Simulation summary

Calculations on a Ga atom (bonded to 4 O; 3.35 Å from the defect) at an O vacancy (charge 0; the missing O was bonded to 2 In and 1 Ga; nearest metals Ga at 1.4 Å, In at 1.7 Å, In at 2.3 Å, Ga at 3.3 Å and Zn at 3.8 Å) in amorphous InGaZnO4 of low density (4.75 g/cm³) with LAK on r²SCAN geometries (remark: such values missed their lab check; a learned potential made the glass) yield a ⁷¹Ga quadrupolar coupling constant C_Q of 12.9 MHz.